DFT results

Within DD-PBE0 on HSE06 geometries, interstitial N in bixbyite In2O3 in Ia-3 (charge 0, spin 1/2, about C1 symmetry, nucleus: In with 5 O at 2.12 to 2.24 Å and 1 N at 2.16 Å, 2.16 Å from the atom with the most spin) is found to have a NQCC of ¹¹⁵In of -203 MHz and a Voronoi atomic spin population ρ of 0.006 electrons.